{"formula": "α-alumina", "case": "Hf_Al–Y_Al, charge 0, spin 1/2, about C3 symmetry, nucleus: Hf with 6 O at 2.04 to 2.14 Å, part of the defect and with the most spin", "xc": "HSE06 hybrid DFT", "spin-up minus spin-down electron count in the atom's Voronoi cell [electrons]": 0.521, "PAW-sphere s spin population of the atom [electrons]": 0.005, "atomic p spin population ρp (PAW sphere) [electrons]": 0.003, "Nd↑ − Nd↓ in the atom's PAW sphere [electrons]": 0.492}
{"formula": "a-Si3N4 (NH2 areal density = 4.3 nm⁻², NH areal density = 4.3 nm⁻²)", "case": "etch step (*N)2(*NH)SiF + HF(g) → (*N)(*NH)SiF2 + *NH (HF breaking the Si-N back bond (to *N), with a neighbouring group of the surface as the proton's relay), at the Si atom initially bonded to one F (1.61 Å) and three N (1.70, 1.78, 1.82 Å), 1.82 Å bond cleaved, 1.16 nm² surface cell", "xc": "rev-vdW-DF2//r2SCAN+rVV10", "remark": "not checked against measurements; one patch of a glass that a learned potential made; one site of one small amorphous model; the surface is metastable, as it has a lower form", "adsorption energy of the pre-reaction complex (negative if exothermic) [eV]": -0.67, "energy of reaction from isolated reactants to product at the most favorable site sampled [eV]": -1.90}
{"formula": "e + Cr(CO)5(PH3) → PH3 + Cr(CO)5+ + 2e (dissociative ionization, gas phase)", "xc": "r2SCAN-D4//ωB97X-D3(BJ)", "remark": "not checked against measurements; the double hybrid and the other functionals disagree; a ground state's spin is unsure", "reaction threshold energy from thermochemistry at 0 K [eV]": 9.91}
{"formula": "α-cristobalite SiO2(101) surface with 4.9 single silanol groups/nm²", "case": "reaction Si-O-H* + GaMe3 → Si-O-GaMe2* + CH4 (next cycle's ligand exchange; following O-H* + SiCl4 → O-SiCl3* + HCl and then O-SiCl3* + H2O → O-SiCl2(OH)* + HCl and then O-SiCl2(OH)* + H2O → O-SiCl(OH)2* + HCl and then O-SiCl(OH)2* + H2O → O-Si(OH)3* + HCl; the grafted Si is bonded to one O of the surface), cell area 1.63 nm²", "xc": "r2SCAN+rVV10", "final-state Ga–O bond length (new bond) [Å]": 1.84}
{"formula": "4H-SiC(000-1), with one H on each top C atom, after adsorbing 24.4 O per nm²", "case": "0.98 nm² cell", "xc": "r2SCAN+rVV10", "remark": "a rebuilt layer, which a real surface needn't reach; on the hexagonally stacked one of this polytype's two terraces; this method missed its lab check on level shifts", "Ev of the slab's upper half relative to E_vac [eV]": -5.56, "local LUMO energy in the slab's upper half (vacuum level as zero) [eV]": -3.40}
{"formula": "monolayer GaSe-type AlS on a polar α-In2Se3-type Ga2S3 monolayer", "case": "1×1 on 1×1, polar layer strained to fit, P away from GaSe-type AlS on its sixfold side", "xc": "r2SCAN+rVV10", "remark": "not checked against measurements", "interlayer BE [meV/Å^2]": 15.91, "interlayer spacing d (between the facing atomic planes) [Å]": 3.210, "V(top vacuum) − V(bottom vacuum) [V]": -1.575, "electron transfer from the polar layer to GaSe-type AlS [×10¹² cm⁻²]": -1.48}
{"formula": "non-crystalline In-Ga oxide of metal composition In:Ga = 1:2", "case": "O atom (bonded to 3 Ga; 2.79 Å from the defect) at an O vacancy (charge 0; the missing O was bonded to 3 Ga; nearest metals Ga at 1.6 Å, Ga at 1.7 Å, Ga at 2.3 Å, Ga at 2.9 Å and Ga at 3.1 Å)", "xc": "r2SCAN meta-GGA", "remark": "not checked against measurements; a learned potential made the glass; with the core hole its sign may differ", "initial-state ΔBE(O 1s) vs. the O mean in the defect-free film [eV]": 0.27, "initial-state O 1s core-level shift (CLS) from the same atom's binding energy in the pristine structure [eV]": -0.05}
{"formula": "short-circuited WSi2(110)/wurtzite AlN(0001)/WSi2(110) capacitor", "case": "8 cation planes thick, tetragonal WSi2 strained to fit the film, abrupt single-domain model, polarized from bottom to top, with one N vacancy in the outermost layer at the bottom interface, one per 75 Å², neutral cell", "xc": "PBEsol with a finer k-mesh on r2SCAN+rVV10 geometries", "remark": "not checked against measurements; an electrode reconstructed", "VFE (uncorrected, relative to N2 at 0 K) [eV]": 2.95}
{"formula": "W(CH3)6 + HCOOH → W(HCOO)(CH3)5 + CH4 protolysis transition state in the gas phase", "case": "singlet PES", "xc": "ωB97X-D3(BJ)", "magnitude of ν_imag [cm-1]": 1183, "Σq_Hirshfeld (atoms of reactant 1) [e]": -0.01}
{"formula": "gallium nitride", "case": "B_Ga–Fe_Ga, charge 0, C1 symmetry, local vibrational mode: the highest of 7", "xc": "PBEsol at r2SCAN's lattice", "remark": "may lie within the host's longitudinal optical band", "vibrational frequency in the harmonic approximation [cm-1]": 746}
{"formula": "diamond-cubic Ge", "sg": "Fd-3m", "case": "Pt on Ge's site, at the measured lattice, charge -1, spin 1/2, about Cs symmetry, nucleus: Ge with 1 Pt at 2.37 Å and 3 Ge at 2.40 to 2.49 Å, 2.37 Å from the atom with the most spin", "xc": "DD-PBE0 on HSE06 geometries", "remark": "sensitive to the k-mesh", "spin-up minus spin-down electron count in the atom's Voronoi cell [electrons]": 0.006}
{"formula": "O_C–H complex near the SiO2/4H-SiC(11-20) interface", "case": "depth 2.5 Å in 4H-SiC, interface 1", "xc": "HISS", "remark": "one site in one model; shallow levels aren't counted; includes a wider rearrangement of the stack", "thermodynamically stable charge state with EF at the 4H-SiC valence band maximum [e]": 2, "stable charge state for EF at the 4H-SiC conduction band minimum [e]": -1}
{"formula": "non-crystalline In–Ga–Zn oxide with [In]:[Ga]:[Zn] = 2:1:3", "case": "O atom (bonded to 2 In and 2 Zn; 2.67 Å from the defect) at an O vacancy holding two H (charge 0; as two H on metals; the missing O was bonded to 4 In; nearest metals In at 2.2 Å, In at 2.3 Å, In at 2.4 Å, In at 2.8 Å and Zn at 3.0 Å)", "xc": "HSE06 on r2SCAN geometries", "remark": "such values missed their lab check; a learned potential made the glass", "¹⁷O C_Q [MHz]": -1.76}
{"formula": "cyclo[CCHCHCHCH] adsorbed on Al-terminated RuAl(100) precovered with 3.7 I per nm²", "case": "1.07 nm² cell", "xc": "r2SCAN+rVV10//rev-vdW-DF2", "remark": "the same calculation in rev-vdW-DF2 missed its lab check on clean surfaces", "formation energy w.r.t. CH4(g) + H2(g) [eV]": 6.46, "adsorption energy penalty vs. the clean surface (positive = weaker binding) [eV]": 0.23}
{"formula": "TaC", "sg": "Fm-3m", "case": "randomly placed Cu atoms on Ta sites, 12.0 per 100 lattice sites, or 24% of the Ta sites", "xc": "DFT (PBEsol)", "remark": "not fully relaxed", "shortest Cu–Cu distance [Å]": 2.67, "d_min(Cu–Ta) [Å]": 2.76, "d_min(Cu–C) [Å]": 1.95, "shortest Ta–Ta distance [Å]": 3.00, "d_min(Ta–C) [Å]": 2.05, "shortest C–C distance [Å]": 2.32}
{"formula": "adsorbate-free Rh(111) surface", "case": "ordered monolayer of the amine C6H7N (R-NH2 → RNH2*, R = phenyl)", "xc": "optB88-vdW on rev-vdW-DF2 geometries", "remark": "not checked against measurements; a small difference, which magnifies errors", "energy change per molecule added on taking the packing density from 3.22 to 4.02 per nm² (negative if energy is released) [eV]": -0.7}
{"formula": "GaF3(01-12) surface at a six-coordinate site", "case": "ligand transfer F* + SiHCl(CH3)2 → Cl* + SiHF(CH3)2, which hands Cl to a top Ga atom (originally bonded to 6 F), 2.01 nm² supercell", "xc": "r2SCAN+rVV10", "remark": "not checked against measurements", "adsorption energy of the unreacted molecule (negative = exothermic) [eV]": -1.22, "overall reaction energy, separated reactants to separated products [eV]": -0.60, "energy of reaction from the isolated reactants to the adsorbed products, without desorption [eV]": -1.95, "E_des of the gaseous product [eV]": 1.35}
{"formula": "the gas-phase protolysis Ti(CH3O)3Br + CH3OH → Ti(CH3O)4 + HBr", "xc": "ωB97X-D3(BJ)", "entropy of reaction at 298 K and 1 bar [J/(mol K)]": -10.0, "ZPE contribution to the enthalpy of reaction [kJ mol⁻¹]": -13.4}
{"formula": "indium phosphide", "case": "Be_In–P_In, charge -1, atom: Be with 4 P at 2.22 Å, part of the defect", "xc": "HSE06 ΔSCF on r2SCAN geometries", "remark": "such values missed their lab check, which had only other elements; one k-point can split like atoms by about 0.3 eV", "Be 1s BE shift referenced to the beryllium-on-indium defect with charge -1 [eV]": -0.20}
{"formula": "8-formula-unit perovskite BaTiO3 supercell with 4 K for Ba and 4 Ta for Ti", "case": "one SQS, stress-free, space group Cc, pseudocubic axes a ≤ b ≤ c, single domain at 0 K and fixed strain", "xc": "r2SCAN+rVV10 with PBEsol's Born charges and ε∞", "remark": "this method missed its lab check; the cell is polar, so this may be a frozen ferroelectric's response", "smallest eigenvalue of the static dielectric tensor": 64.5, "intermediate principal value of the static permittivity tensor": 70.1, "largest principal zero-frequency dielectric constant": 104}
{"formula": "the reaction cyclo[C(CH3)CCCHCH(O)]* → cyclo[C(CH2)CCCHCH(O)]* + H* on Ir(100)", "xc": "RPBE//rev-vdW-DF2", "reaction barrier measured from the adsorbed reactant [eV]": 0.88}
{"formula": "interstitial-type H defect near the boundary of non-crystalline HfO2 on non-crystalline Al2O3", "case": "a-Al2O3, 1.0 Å from interface 1, 1 O (q = +1) or 1 Al + 1 Hf (q = -1) neighbors, EF at a-HfO2 VBM, chemical potential from the H2 molecule", "xc": "HSE06 hybrid DFT", "remark": "one site in one model; not checked against measurements", "formation energy of the defect with charge q = +1 [eV]": -3.07, "formation energy of the defect with charge q = -1 [eV]": 4.39}
{"formula": "Co", "sg": "Fm-3m", "case": "He migration by the interstitial mechanism, ferromagnetic, under 1 bar of He, as if the solution stayed dilute and no compound formed", "xc": "PBEsol + harmonic transition-state theory on rescaled RPBE geometries and vibrations", "remark": "not checked against measurements", "log₁₀[Φ/(atoms m⁻¹ s⁻¹)] at 100 °C": -46.9, "log₁₀[Φ/(atoms m⁻¹ s⁻¹)] at 400 °C": -18.5, "log₁₀[Φ/(atoms m⁻¹ s⁻¹)] at 800 °C": -5.3}
{"formula": "α-quartz germanium dioxide", "sg": "P3121", "case": "Hf_Ge–P_Ge, charge +1, atom: P with 4 O at 1.52 to 1.55 Å, part of the defect", "xc": "PBEsol ΔSCF on r2SCAN geometries", "remark": "such values missed their lab check, which had only other elements", "P 2p BE shift referenced to the phosphorus-on-germanium defect with charge +1 [eV]": -0.20}
{"formula": "non-crystalline In–Ga–Zn oxide with [In]:[Ga]:[Zn] = 1:3:6", "case": "O atom (neighbours Ga at 1.94 Å (which has 4 O), Zn at 1.96 Å (4 O), Zn at 1.97 Å (4 O), Zn at 2.01 Å (3 O); 2.57 Å from the defect) at an O vacancy (charge +2; the missing O was bonded to 4 Zn; nearest metals Zn at 2.4 Å, Zn at 2.8 Å, Zn at 3.0 Å, Zn at 3.1 Å and Ga at 3.6 Å)", "xc": "r2SCAN meta-GGA", "remark": "not checked against measurements; a learned potential made the glass; includes a lasting rearrangement of the glass; without the cell's charged background, about 0.2 eV higher per unit of positive charge; with the core hole its sign may differ", "initial-state ΔBE(O 1s) vs. the O mean in the defect-free film [eV]": 0.84, "initial-state O 1s core-level shift (CLS) from the same atom's binding energy in the pristine structure [eV]": 0.57}
{"formula": "layered hexagonal (held flat) ZnS with Mg on 8.33% of the cation sites", "case": "stress-free, one quasi-random Zn44Mg4S48 cell", "xc": "HSE06 on r2SCAN+rVV10 geometries", "remark": "this method missed its lab check", "calculated E_gap (counting any defect levels) [eV]": 2.69}
{"formula": "the reaction CHOH* → HCO* + H* on Hf/N-terminated HfN(100)", "xc": "r2SCAN+rVV10//rev-vdW-DF2", "remark": "not checked against measurements", "reaction energy with each species adsorbed separately [eV]": -1.54}
{"formula": "interstitial Ni in amorphous Si2N2O", "case": "charge state 0, averaged over the lowest-energy site in each cell", "xc": "r2SCAN meta-GGA", "remark": "this method missed its lab check; a learned potential made the glass", "nearest-neighbour distance from Ni [Å]": 1.92}
{"formula": "vitreous SrTiO3", "case": "reaction Ti-O + HCl → Ti-Cl + H-O of one molecule with one Ti-O bond, Ti–O scission at a site chosen as representative, 1.8 Å bond, target Ti bound to 4 O, leaving-group O shared by 1 Ti and 3 Sr at 109°, 114° and 124° to the cleaved bond", "xc": "rev-vdW-DF2 on r2SCAN+rVV10 geometries", "remark": "the same calculation in r2SCAN+rVV10 missed its lab check on reaction energies; a learned potential made the glass; other bonds change too; the search is unsure in glasses with a metal; the molecule falls apart with no barrier; the attacked bond doesn't fully break; includes a lasting rearrangement of the glass", "reaction energy ΔE referenced to the isolated molecule and the bare glass, negative if favorable [eV]": 0.47}
{"formula": "non-crystalline In-Zn oxide of metal composition In:Zn = 2:1", "case": "Zn atom (with a share of the trapped electrons; neighbours O at 1.94, 2.05 and 2.08 Å; nearest metal Zn at 2.41 Å; 1.74 Å from the defect) at an O vacancy with one H 3.7 Å away (charge -1; as H on metal; the missing O was bonded to 1 In and 2 Zn; the metals nearest to the vacant site are Zn at 1.7 Å, In at 1.8 Å, Zn at 1.8 Å, Zn at 3.0 Å and In at 3.4 Å)", "xc": "HSE06 on r2SCAN geometries", "remark": "such values missed their lab check; a learned potential made the glass; it may ionize in a larger cell; metals trap two of the electrons, and in HSE06 such forms are almost never as stable as charge +1; the sign means little, as η is near 1", "⁶⁷Zn quadrupolar coupling constant C_Q [MHz]": 13.4, "electric field gradient asymmetry parameter": 0.95}
{"formula": "niobium", "sg": "Im-3m", "case": "diffusion of interstitial Cr", "xc": "r2SCAN meta-GGA", "Bader charge on Cr at the saddle point [e]": -0.65, "μ(Cr) at the transition state [μB]": 0, "transition-state relaxation volume [Å3]": 18.5, "shortest Cr–Nb separation in the transition-state geometry [Å]": 2.14}
{"formula": "a single Ti adatom on Pt(111) under 3% of biaxial tension", "xc": "DFT (PBEsol)", "adatom–Pt bond length (shortest) at the most stable site [Å]": 2.32, "vertical distance above the outermost atom of the clean surface, at the minimum-energy site [Å]": 1.35, "Bader partial charge at the energetically preferred site [e]": 1.37, "absolute value of the Hirshfeld-projected spin moment on the adatom, most stable site [μB]": 0.00, "hcp−fcc hollow-site energy difference [eV]": -0.077}